Within HSE06, a sheet of WMoSe3Te is found to have a calculated band gap of 1.85 eV.